Simulation summary

[r2SCAN-D4//ωB97X-D3(BJ)] reaction TaClBr3(g) → TaBr3(g) + Cl(g) (remark: not checked against measurements; a ground state's spin is unsure): bond dissociation energy at 0 K = 4.56 eV
[ωB97M-V//ωB97X-D3(BJ)] reaction C5F12(g) → CF3CF2CF2CF2CF2(g) + F(g), parent molecule: perfluoropentane (remark: not checked against measurements): bond dissociation energy at 0 K = 5.31 eV
[CCSD(T)//ωB97X-D3(BJ)] gas-phase dissociation SiI(NMe2) → Si(NMe2) + I (remark: not checked against measurements): bond dissociation energy at 0 K = 2.94 eV
[r2SCAN-D4//ωB97X-D3(BJ)] gas-phase dissociation Sc(MeCp)3 → Sc(MeCp)2 + MeCp (remark: not checked against measurements): bond dissociation energy at 0 K = 2.88 eV
[ωB97M-V//ωB97X-D3(BJ)] reaction RuF2(CO)2(g) → RuF(CO)2(g) + F(g) (remark: not checked against measurements; a ground state's spin is unsure): bond dissociation energy at 0 K = 3.31 eV
[PBE0-D3(BJ)//ωB97X-D3(BJ)] reaction RhBr(CO)(g) → Rh(CO)(g) + Br(g) (remark: not checked against measurements): bond dissociation energy at 0 K = 2.90 eV
[CCSD(T)//ωB97X-D3(BJ)] gas-phase dissociation ZnH(NEt2) → ZnH + NEt2 (remark: not checked against measurements): bond dissociation energy at 0 K = 3.34 eV
[CCSD(T)//ωB97X-D3(BJ)] gas-phase dissociation EtCp → C7H8 (SMILES CCC1=CC=C[C]1) + H, parent molecule: ethylcyclopentadienyl radical (remark: not checked against measurements): bond dissociation energy at 0 K = 4.85 eV
[PBE0-D3(BJ)//ωB97X-D3(BJ)] gas-phase dissociation SeMe(NHMe) → Se(NHMe) + CH3 (remark: not checked against measurements): bond dissociation energy at 0 K = 2.22 eV
[B2GP-PLYP-D3(BJ)//ωB97X-D3(BJ)] gas-phase dissociation SiF2(NHtBu) → SiF2 + NHtBu (remark: not checked against measurements): bond dissociation energy at 0 K = 2.39 eV
[r2SCAN-D4//ωB97X-D3(BJ)] the gas-phase dissociation BCl(NEtMe) → B(NEtMe) + Cl (remark: not checked against measurements): bond dissociation energy at 0 K = 4.14 eV
[B2GP-PLYP-D3(BJ)//ωB97X-D3(BJ)] reaction GeHCl(g) → GeCl(g) + H(g) (remark: not checked against measurements): bond dissociation energy at 0 K = 2.70 eV
[PBE0-D3(BJ)//ωB97X-D3(BJ)] reaction ScFCl2(g) → ScCl2(g) + F(g) (remark: not checked against measurements): bond dissociation energy at 0 K = 6.69 eV
[ωB97M-V//ωB97X-D3(BJ)] the gas-phase dissociation BMe2(OH2) → BMe(OH2) + CH3 (remark: not checked against measurements; a ligand is only loosely held, with no true bond): bond dissociation energy at 0 K = 3.13 eV
[r2SCAN-D4//ωB97X-D3(BJ)] the gas-phase dissociation MoHF2 → MoF2 + H (remark: not checked against measurements): bond dissociation energy at 0 K = 2.65 eV
[ωB97M-V//ωB97X-D3(BJ)] reaction CHFI2(g) → CHFI(g) + I(g) (remark: not checked against measurements): bond dissociation energy at 0 K = 2.03 eV